Calculations on trigonal AgIrS2 (space group #164) with GGA-PBEsol (remark: doubtful) yield a mean electronic relative permittivity of 21.94 and a long-wavelength refractive index (mean over directions) of 4.684. In experiments on NaH6PO6 (P212121) at ambient pressure, the refractive index is 1.4629 (single value). With r2SCAN+D3(BJ)-ATM, we obtain for orthorhombic NaH6PO6 (space group #19) (at a pressure of 2.5 GPa) a mean electronic relative permittivity of 2.253 and a long-wavelength refractive index (mean over directions) of 1.501. Calculations on triclinic Cu2AlGaSSe3 (space group #1) with GGA-PBEsol (remark: doubtful) yield a mean electronic relative permittivity of 9.454 and a long-wavelength refractive index (mean over directions) of 3.075. As measured, unstrained KNbO3 (Amm2) has an electronic permittivity of 4.69 and a refractive index of 2.2 (single crystal, at 633 nm). With LDA, we obtain for rhombohedral KNbO3 (+2% isotropic strain within the (10-10) plane) a mean electronic relative permittivity of 5.244 and a long-wavelength refractive index (mean over directions) of 2.290. Calculations on tetragonal Cs5AuO2Se (space group #123) with GGA-PBEsol (remark: doubtful) yield a mean electronic relative permittivity of 3.719 and a long-wavelength refractive index (mean over directions) of 1.929. With LDA, we obtain for anti-CdCl2-type Cs2O (space group R-3m) (+1.5% biaxial strain in the (0001) plane) a mean electronic relative permittivity of 4.694, a long-wavelength refractive index (mean over directions) of 2.166 and a lowest optical phonon at the zone centre (negative if imaginary) of 54.25 cm⁻¹. With GGA-PBEsol, we obtain for monoclinic GaAsAl4N2P4 (space group #8) (remark: doubtful) a mean electronic relative permittivity of 9.894 and a long-wavelength refractive index (mean over directions) of 3.146. With GGA-PBEsol, we obtain for orthorhombic B3P2As (space group #25) (at a pressure of 4 GPa) (remark: doubtful) a mean electronic relative permittivity of 9.560 and a long-wavelength refractive index (mean over directions) of 3.092.